Calculated properties

With transition-state theory on r2SCAN+rVV10 (no better than guessing on published processes), we obtain for the initial uptake of tricarbonyl(trimethylenemethane)ruthenium after the inhibitor bis(dimethylamino)dimethylsilane (100 Pa; a full layer wherever it stays) on TiN(111), with a full layer of O in the places of the next N, and H on one O in three versus methylated amorphous SiO2 (a model of SiOCH), with 2.8 Si-CH3 and 1.4 OH per nm² (P_prec = 10 Pa) (remark: this method missed its lab check on sticking probabilities; first steps on ideal surfaces, not a film's selectivity; one patch of a glass that a learned potential made; the limits are for a further step that takes 1 s or no time; the slab may have a lower form; this approach missed its lab check on selectivity; uptake on SiOCH may be too high; uptake on oxidised TiN is rough) a lower-bound log₁₀ uptake-rate ratio, oxidised TiN/SiOCH, at 150 °C of 5.4, a lower-bound log₁₀ uptake-rate ratio, oxidised TiN/SiOCH, at 350 °C of 3.0, an upper end of the estimated range of log10 of the oxidized TiN to SiOCH uptake rate ratio at 150 °C of 6.6 and an upper end of the estimated range of log10 of the oxidized TiN to SiOCH uptake rate ratio at 350 °C of 4.6.